tetragonal Mg4MoRh5 (P4/mmm)
functional: r2SCAN
electron occupation of the 4d subshell per molybdenum atom: 5.1
band center ε_4d − E_F of occupied Mo states: -2.93 eV
electron occupation of the 4d subshell per rhodium atom: 8.7
band center ε_4d − E_F of occupied Rh states: -2.24 eV

orthorhombic Rb2AgHgBr5 (Cmc21)
functional: r2SCAN+rVV10
electron occupation of the 4p subshell per bromine atom: 5.6
VBM-referenced center of mass of the occupied Br 4p partial DOS: -1.82 eV

monoclinic C12H19N3O5 (C2)
functional: r2SCAN+rVV10
electron occupation of the 2p subshell per nitrogen atom: 3.7
VBM-referenced center of mass of the occupied N 2p partial DOS: -4.68 eV

Rb4PdSi2O7 (P-1)
functional: r2SCAN
electron occupation of the 4p subshell per rubidium atom: 6.0
VBM-referenced center of mass of the occupied Rb 4p partial DOS: -10.01 eV
electron occupation of the 4d subshell per palladium atom: 8.6
VBM-referenced center of mass of the occupied Pd 4d partial DOS: -1.61 eV
electron occupation of the 3p subshell per silicon atom: 0.9
VBM-referenced center of mass of the occupied Si 3p partial DOS: -4.56 eV

tetragonal Rb2KCrF6 (I4/m)
functional: r2SCAN+U
electron occupation of the 4p subshell per rubidium atom: 6.0
VBM-referenced center of mass of the occupied Rb 4p partial DOS: -9.25 eV
electron occupation of the 3p subshell per potassium atom: 6.0
VBM-referenced center of mass of the occupied K 3p partial DOS: -11.73 eV
electron occupation of the 3d subshell per chromium atom: 3.9
VBM-referenced center of mass of the occupied Cr 3d partial DOS: -2.06 eV

monoclinic C13H11F6N4P (P21/m)
functional: r2SCAN+rVV10
electron occupation of the 2p subshell per nitrogen atom: 3.3
VBM-referenced center of mass of the occupied N 2p partial DOS: -4.61 eV
electron occupation of the 2p subshell per fluorine atom: 5.6
VBM-referenced center of mass of the occupied F 2p partial DOS: -4.56 eV

C9H7AgN2 (P21)
functional: r2SCAN+rVV10
electron occupation of the 4d subshell per silver atom: 9.8
VBM-referenced center of mass of the occupied Ag 4d partial DOS: -2.40 eV
electron occupation of the 2p subshell per carbon atom: 2.8
VBM-referenced center of mass of the occupied C 2p partial DOS: -5.10 eV
electron occupation of the 2p subshell per nitrogen atom: 3.7
VBM-referenced center of mass of the occupied N 2p partial DOS: -4.60 eV

tetragonal Sr2Cu4InGe3 (P-4m2)
functional: r2SCAN
electron occupation of the 4s subshell per germanium atom: 1.6
band center ε_4s − E_F of occupied Ge states: -8.47 eV
electron occupation of the 4p subshell per germanium atom: 3.5
band center ε_4p − E_F of occupied Ge states: -2.66 eV

monoclinic P2NHF4 (P21/c)
functional: r2SCAN+rVV10
electron occupation of the 3p subshell per phosphorus atom: 1.7
VBM-referenced center of mass of the occupied P 3p partial DOS: -3.72 eV
electron occupation of the 2p subshell per nitrogen atom: 4.4
VBM-referenced center of mass of the occupied N 2p partial DOS: -4.81 eV
electron occupation of the 1s subshell per hydrogen atom: 0.5
VBM-referenced center of mass of the occupied H 1s partial DOS: -6.88 eV

monoclinic Tl3SbBr6 (P21/c)
functional: r2SCAN+rVV10
electron occupation of the 4p subshell per bromine atom: 5.3
VBM-referenced center of mass of the occupied Br 4p partial DOS: -2.46 eV

triclinic C12H8N2NaO8P (P-1)
functional: r2SCAN+rVV10
electron occupation of the 2p subshell per nitrogen atom: 1.9
VBM-referenced center of mass of the occupied N 2p partial DOS: -7.60 eV
electron occupation of the 1s subshell per hydrogen atom: 0.7
VBM-referenced center of mass of the occupied H 1s partial DOS: -5.57 eV

monoclinic Rb2Ce2MgSe6 (C2/m)
functional: r2SCAN+rVV10
electron occupation of the 4p subshell per rubidium atom: 6.0
VBM-referenced center of mass of the occupied Rb 4p partial DOS: -10.09 eV
electron occupation of the 5d subshell per cerium atom: 2.1
electron occupation of the 4f subshell per cerium atom: 1.0
VBM-referenced center of mass of the occupied Ce 4f partial DOS: -0.37 eV
electron occupation of the 4p subshell per selenium atom: 4.7

trigonal Al2WO6 (P-31m)
functional: r2SCAN
electron occupation of the 3p subshell per aluminum atom: 0.6
VBM-referenced center of mass of the occupied Al 3p partial DOS: -4.44 eV
electron occupation of the 5d subshell per tungsten atom: 3.0
VBM-referenced center of mass of the occupied W 5d partial DOS: -4.71 eV
electron occupation of the 2p subshell per oxygen atom: 5.0
VBM-referenced center of mass of the occupied O 2p partial DOS: -3.02 eV

orthorhombic Tl5AsSe4Br2 (Amm2)
functional: r2SCAN+rVV10
electron occupation of the 6s subshell per thallium atom: 1.9
VBM-referenced center of mass of the occupied Tl 6s partial DOS: -4.44 eV
electron occupation of the 6p subshell per thallium atom: 1.0
electron occupation of the 4s subshell per arsenic atom: 1.5
VBM-referenced center of mass of the occupied As 4s partial DOS: -12.48 eV
electron occupation of the 4p subshell per arsenic atom: 2.9

Ra3Sc4O9 (R-3m)
functional: r2SCAN
electron occupation of the 3d subshell per scandium atom: 1.3
VBM-referenced center of mass of the occupied Sc 3d partial DOS: -2.07 eV
electron occupation of the 2p subshell per oxygen atom: 5.1
VBM-referenced center of mass of the occupied O 2p partial DOS: -1.51 eV

tetragonal HfZrSb (P4/nmm)
functional: r2SCAN
electron occupation of the 5p subshell per antimony atom: 3.6
band center ε_5p − E_F of occupied Sb states: -3.97 eV

orthorhombic CoPtGe2 (Pmc21)
functional: r2SCAN
electron occupation of the 3d subshell per cobalt atom: 8.0
band center ε_3d − E_F of occupied Co states: -1.83 eV
electron occupation of the 5d subshell per platinum atom: 8.9
band center ε_5d − E_F of occupied Pt states: -4.12 eV
electron occupation of the 4s subshell per germanium atom: 1.5
band center ε_4s − E_F of occupied Ge states: -9.14 eV

monoclinic Ca4Ga2Ge5 (P2/m)
functional: r2SCAN
electron occupation of the 4s subshell per gallium atom: 1.1
band center ε_4s − E_F of occupied Ga states: -7.17 eV
electron occupation of the 4p subshell per gallium atom: 2.6
band center ε_4p − E_F of occupied Ga states: -3.11 eV
electron occupation of the 4s subshell per germanium atom: 1.5
band center ε_4s − E_F of occupied Ge states: -8.26 eV

triclinic C16H16N4O3 (P-1)
functional: r2SCAN+rVV10
electron occupation of the 2p subshell per nitrogen atom: 3.2
VBM-referenced center of mass of the occupied N 2p partial DOS: -4.27 eV

triclinic Ag3Ga2Al4 (P-1)
functional: r2SCAN
electron occupation of the 4d subshell per silver atom: 9.7
band center ε_4d − E_F of occupied Ag states: -5.77 eV
electron occupation of the 4s subshell per gallium atom: 1.2
band center ε_4s − E_F of occupied Ga states: -6.03 eV
electron occupation of the 4p subshell per gallium atom: 2.3
band center ε_4p − E_F of occupied Ga states: -4.18 eV

triclinic C17H20O2 (P-1)
functional: r2SCAN+rVV10
electron occupation of the 2p subshell per carbon atom: 2.9
VBM-referenced center of mass of the occupied C 2p partial DOS: -4.47 eV
electron occupation of the 1s subshell per hydrogen atom: 0.7
VBM-referenced center of mass of the occupied H 1s partial DOS: -4.78 eV
electron occupation of the 2p subshell per oxygen atom: 4.4
VBM-referenced center of mass of the occupied O 2p partial DOS: -4.14 eV

hexagonal YZrNi4Ga2 (P-6m2)
functional: r2SCAN
electron occupation of the 4d subshell per yttrium atom: 2.1
band center ε_4d − E_F of occupied Y states: -2.33 eV
electron occupation of the 4d subshell per zirconium atom: 3.1
band center ε_4d − E_F of occupied Zr states: -2.54 eV
electron occupation of the 3d subshell per nickel atom: 8.9
band center ε_3d − E_F of occupied Ni states: -1.99 eV

tetragonal Ba2Au3Sn4Bi (P-4m2)
functional: r2SCAN
electron occupation of the 5p subshell per barium atom: 6.0
band center ε_5p − E_F of occupied Ba states: -14.14 eV
electron occupation of the 5d subshell per gold atom: 9.7
band center ε_5d − E_F of occupied Au states: -4.82 eV
electron occupation of the 5s subshell per tin atom: 1.7
band center ε_5s − E_F of occupied Sn states: -7.26 eV

orthorhombic Ag7O8(NO3) (Fmm2)
functional: r2SCAN
electron occupation of the 4d subshell per silver atom: 9.3
band center ε_4d − E_F of occupied Ag states: -4.10 eV
electron occupation of the 2p subshell per nitrogen atom: 1.8
band center ε_2p − E_F of occupied N states: -9.69 eV
electron occupation of the 2p subshell per oxygen atom: 4.8
band center ε_2p − E_F of occupied O states: -4.07 eV

tetragonal LaYGa4 (I-4m2)
functional: r2SCAN
electron occupation of the 4s subshell per gallium atom: 1.0
band center ε_4s − E_F of occupied Ga states: -6.84 eV
electron occupation of the 4p subshell per gallium atom: 2.3
band center ε_4p − E_F of occupied Ga states: -2.57 eV

tetragonal Hf2NiPdCu2Al2 (P-4m2)
functional: r2SCAN
electron occupation of the 3d subshell per copper atom: 9.7
band center ε_3d − E_F of occupied Cu states: -3.59 eV
electron occupation of the 3p subshell per aluminum atom: 2.6
band center ε_3p − E_F of occupied Al states: -3.26 eV

tetragonal Mg2TiRh5B2 (P4/mbm)
functional: r2SCAN
electron occupation of the 3d subshell per titanium atom: 2.7
band center ε_3d − E_F of occupied Ti states: -2.63 eV
electron occupation of the 4d subshell per rhodium atom: 8.4
band center ε_4d − E_F of occupied Rh states: -3.04 eV
electron occupation of the 2p subshell per boron atom: 2.5
band center ε_2p − E_F of occupied B states: -4.65 eV

monoclinic Cs3LaF7 (Cm)
functional: r2SCAN
electron occupation of the 5p subshell per cesium atom: 5.9
VBM-referenced center of mass of the occupied Cs 5p partial DOS: -4.73 eV
electron occupation of the 5d subshell per lanthanum atom: 0.9
VBM-referenced center of mass of the occupied La 5d partial DOS: -1.41 eV
electron occupation of the 4f subshell per lanthanum atom: 0.2
VBM-referenced center of mass of the occupied La 4f partial DOS: -0.63 eV

trigonal Li4P2S6 (lithium hexathiohypodiphosphate) (P-3m1)
functional: r2SCAN
electron occupation of the 3p subshell per phosphorus atom: 2.9
electron occupation of the 3p subshell per sulfur atom: 4.8
VBM-referenced center of mass of the occupied S 3p partial DOS: -2.29 eV

orthorhombic LaYRhCu (Amm2)
functional: r2SCAN
electron occupation of the 4d subshell per rhodium atom: 8.4
band center ε_4d − E_F of occupied Rh states: -2.34 eV
electron occupation of the 3d subshell per copper atom: 9.7
band center ε_3d − E_F of occupied Cu states: -3.32 eV

trigonal MnAlIrO6 (P-31c)
functional: r2SCAN+U
electron occupation of the 3d subshell per manganese atom: 4.8
band center ε_3d − E_F of occupied Mn states: -4.67 eV
electron occupation of the 3p subshell per aluminum atom: 0.6
band center ε_3p − E_F of occupied Al states: -5.55 eV
electron occupation of the 5d subshell per iridium atom: 6.3
band center ε_5d − E_F of occupied Ir states: -4.57 eV

tetragonal SrCoRhGe2 (I-4m2)
functional: r2SCAN
electron occupation of the 3d subshell per cobalt atom: 8.0
band center ε_3d − E_F of occupied Co states: -1.75 eV
electron occupation of the 4d subshell per rhodium atom: 8.4
band center ε_4d − E_F of occupied Rh states: -3.11 eV
electron occupation of the 4s subshell per germanium atom: 1.5
band center ε_4s − E_F of occupied Ge states: -9.07 eV